[DFT (r2SCAN)] Be2PoTe (I-42d): mass density = 6.16 g/cm^3, E_compound − E_competing phases = 3 meV per atom, cohesion energy = 3.30 eV/atom
[r2SCAN+rVV10] Rh₂BiSb (P2₁/m): mass density = 11.50 g/cm^3, cohesion energy = 4.61 eV/atom, total density of states (TDOS) at E_F = 0.461 per eV per atom
[DFT (r2SCAN)] MgNi₁₈In₄SnN₆ (C2/m): mass density = 8.58 g/cm^3, E_compound − E_competing phases = 25 meV per atom, cohesion energy = 4.37 eV/atom, total density of states (TDOS) at E_F = 0.30 per eV per atom
[DFT (r2SCAN)] KVO₃·H₂O (P2₁2₁2₁): mass density = 2.60 g/cm^3, E_compound − E_competing phases = 13 meV per atom, cohesion energy = 4.66 eV/atom
[DFT (r2SCAN)] Zr₃Tl₂C₂ (P-3m1): mass density = 9.35 g/cm^3, cohesion energy = 5.87 eV/atom, total density of states (TDOS) at E_F = 0.234 per eV per atom
[r2SCAN+rVV10] BaNbBi (I4/mmm): mass density = 7.02 g/cm^3, E_compound − E_competing phases = 437 meV per atom, cohesion energy = 4.15 eV/atom, total density of states (TDOS) at E_F = 0.66 per eV per atom
[DFT (r2SCAN)] Dy₂CF₂ (P-3m1): mass density = 8.55 g/cm^3, E_compound − E_competing phases = -98 meV per atom
[r2SCAN+rVV10] BaHfSe3 (Pnma): mass density = 6.79 g/cm^3, E_compound − E_competing phases = -32 meV per atom, cohesion energy = 5.35 eV/atom
[DFT (r2SCAN)] Hf2Ta2N5 (C2/m): mass density = 12.38 g/cm^3, E_compound − E_competing phases = 69 meV per atom, cohesion energy = 7.39 eV/atom, total density of states (TDOS) at E_F = 0.26 per eV per atom
[DFT (PBEsol)] W₂OsN (P-6m2): mass density = 19.11 g/cm^3, E_compound − E_competing phases = -55 meV per atom, total density of states (TDOS) at E_F = 0.39 per eV per atom
[PBE0] Ba₂₃Sr₆NiO₃₀ (P1): mass density = 5.78 g/cm^3
[r2SCAN+rVV10] BaB₂S (P4/nmm): mass density = 4.16 g/cm^3, E_compound − E_competing phases = 35 meV per atom, cohesion energy = 5.70 eV/atom
[revTPSS] Ni₂Se (P4/nmm): mass density = 8.58 g/cm^3, total density of states (TDOS) at E_F = 0.88 per eV per atom
[DFT (r2SCAN)] BaRuO₄ (Pnma): mass density = 5.06 g/cm^3, E_compound − E_competing phases = 18 meV per atom, cohesion energy = 5.08 eV/atom
[DFT (r2SCAN)] pyrite-type SnO₂: mass density = 7.53 g/cm^3, E_compound − E_competing phases = 99 meV per atom, cohesion energy = 4.71 eV/atom; vs observed: SnO2 (P42/mnm): cohesive energy 4.76 eV per atom (heats of formation); SnO2 (tetragonal, P42/mnm): density 6950 kg/m³ (293 K)
[r2SCAN+rVV10] Mg₂Ti₇O₂N₇ (I4/mmm): mass density = 5.03 g/cm^3, E_compound − E_competing phases = 31 meV per atom, cohesion energy = 6.51 eV/atom, total density of states (TDOS) at E_F = 0.32 per eV per atom
[DFT (r2SCAN)] yavapaiite-type BaTi(PO₄)₂: mass density = 3.74 g/cm^3, E_compound − E_competing phases = -33 meV per atom, cohesion energy = 5.99 eV/atom
[DFT (r2SCAN)] CaPtIn2 (Cmcm): mass density = 8.51 g/cm^3, E_compound − E_competing phases = -52 meV per atom, cohesion energy = 3.96 eV/atom, total density of states (TDOS) at E_F = 0.40 per eV per atom
[DFT (r2SCAN)] K2Mo2O7 (C2/m): mass density = 2.86 g/cm^3, E_compound − E_competing phases = 32 meV per atom, cohesion energy = 5.20 eV/atom
[DFT (PBEsol)] Sc3Ni6Si2 (Im-3m): mass density = 6.14 g/cm^3, E_compound − E_competing phases = 22 meV per atom, total density of states (TDOS) at E_F = 0.49 per eV per atom
[r2SCAN+rVV10] SrY₂Al₂O₇ (I4/mmm): mass density = 5.42 g/cm^3, E_compound − E_competing phases = -15 meV per atom, cohesion energy = 6.78 eV/atom
[DFT (r2SCAN)] Fe2TiSi (F-43m): mass density = 6.14 g/cm^3, E_compound − E_competing phases = 239 meV per atom, cohesion energy = 4.96 eV/atom, total density of states (TDOS) at E_F = 0.78 per eV per atom
[DFT (r2SCAN)] Be₄ThO₆ (I-42m): mass density = 6.06 g/cm^3, E_compound − E_competing phases = 179 meV per atom, cohesion energy = 6.60 eV/atom
[DFT (r2SCAN)] Mn₂RuCu (P4/mmm): mass density = 8.64 g/cm^3, E_compound − E_competing phases = -24 meV per atom, cohesion energy = 4.29 eV/atom, total density of states (TDOS) at E_F = 0.37 per eV per atom
[DFT (r2SCAN)] Y₄AgGe₂Si₃ (R-3m): mass density = 5.20 g/cm^3, E_compound − E_competing phases = 51 meV per atom, cohesion energy = 4.86 eV/atom, total density of states (TDOS) at E_F = 0.33 per eV per atom
[DFT (r2SCAN)] BaRu₂Si₂ (Fddd): mass density = 6.46 g/cm^3, E_compound − E_competing phases = -80 meV per atom, cohesion energy = 5.51 eV/atom, total density of states (TDOS) at E_F = 0.24 per eV per atom
[r2SCAN+U] KCa₈Cu₇F₃₂ (Cmmm): mass density = 3.74 g/cm^3, E_compound − E_competing phases = 45 meV per atom
[DFT (r2SCAN)] Zn6Ga11Al3Ge6N26 (P3): mass density = 5.77 g/cm^3, E_compound − E_competing phases = 37 meV per atom, cohesion energy = 4.40 eV/atom
[DFT (r2SCAN)] CrNiB₃ (Cmcm): mass density = 6.08 g/cm^3, cohesion energy = 5.65 eV/atom, total density of states (TDOS) at E_F = 0.285 per eV per atom
[r2SCAN+rVV10] Ag₂HgSnSe₃S (Cm): mass density = 6.27 g/cm^3, E_compound − E_competing phases = 24 meV per atom, cohesion energy = 2.98 eV/atom
[DFT (r2SCAN)] RuPSe (P2₁/c): mass density = 7.04 g/cm^3, E_compound − E_competing phases = -88 meV per atom, cohesion energy = 4.77 eV/atom; vs observed: density 7.14 g/cm³ (arsenopyrite type, 298 K, X-ray density)
[DFT (r2SCAN)] Lu₆Os₆Ga₁₆Si (Fm-3m): mass density = 11.09 g/cm^3, cohesion energy = 4.80 eV/atom, total density of states (TDOS) at E_F = 0.408 per eV per atom